Calculated properties

Compound & Case & Functional & Remark & Result \\
\hline
SiO2 on polar-face GaN & Si atom (bonded to 3 O at 1.60 to 1.97 Å and 1 Si at 2.39 Å; 0.9 Å from the defect's centre; 2.0 Å into the amorphous SiO2 from the interface at the N face (000-1) of GaN) at an O vacancy (charge 0; 2.7 Å into the amorphous SiO2 from the interface at the N face (000-1) of GaN) in a stack & r2SCAN ΔSCF on HSE06 geometries & atoms' shifts narrowly missed their lab check; one small model of the interface; the frozen core made Si's shifts 12% too large in test molecules & core-level Si 2p binding-energy shift (relative to the mean line inside the amorphous SiO2 without the defect) -0.24 eV \\
SiO2/4H-SiC(11-20) stack & Si atom (bonded to 3 O at 1.61 to 1.65 Å and 1 C at 1.82 Å; 1.3 Å from the defect's centre; 0.4 Å into the amorphous SiO2 from the interface) at a Si vacancy (charge -2; 0.7 Å into the 4H-SiC from the interface) in a stack & HSE06 ΔSCF & atoms' shifts narrowly missed their lab check; one small model of the interface; atoms move off their sites; not converged with the cell's size; the frozen core made Si's shifts 12% too large in test molecules & core-level Si 2p binding-energy shift (relative to the same atom without the defect) -0.15 eV \\
Si(111) with an overlayer of SiO2 & Si atom (bonded to 4 O at 1.60 to 1.63 Å; 3.7 Å from the defect's centre; 1.7 Å into the amorphous SiO2 from the interface) at interstitial H (charge 0; spin moment 1 μB; 2.0 Å into the amorphous SiO2 from the interface) in a stack & HSE06 ΔSCF & atoms' shifts narrowly missed their lab check; one small model of the interface; the mean of any spin-split line; a bond of the stack has broken; the frozen core made Si's shifts 12% too large in test molecules; includes this model's interface dipole & core-level Si 2p binding-energy shift (relative to the mean line inside the Si without the defect) 3.33 eV \\
Si(001) with an overlayer of Si4O5N2 & Si atom (bonded to 2 O at 1.63 Å, 1 N at 1.71 Å and 1 S at 2.10 Å; bonded to the added S; 2.7 Å into the amorphous Si4O5N2 from the interface) at an N dangling bond (backed by two Si) with S in place of the N (charge 0; 4.0 Å into the amorphous Si4O5N2 from the interface) in a stack & PBEsol ΔSCF on HSE06 geometries & atoms' shifts narrowly missed their lab check; one small model of the interface; the frozen core made Si's shifts 12% too large in test molecules & core-level Si 2p binding-energy shift (relative to the same atom without the defect) 0.02 eV; initial-state part of the Si 2p shift (relative to the same atom without the defect) 0.23 eV; final-state (screening) part of the Si 2p shift (relative to the same atom without the defect) -0.21 eV \\
nitrided SiO2 on Si0.75Ge0.25(110) pseudomorphic to Si & Si atom (bonded to 1 O at 1.64 Å and 3 Si at 2.35 to 2.37 Å; bonded to the added O; 1.1 Å into the Si0.75Ge0.25 from the interface) at an N dangling bond (backed by two Si) with O in place of the N (charge 0; 0.1 Å into the amorphous SiO2 from the interface) in a stack & HSE06 ΔSCF & atoms' shifts narrowly missed their lab check; one small model of the interface; the frozen core made Si's shifts 12% too large in test molecules & core-level Si 2p binding-energy shift (relative to the same atom without the defect) 0.46 eV \\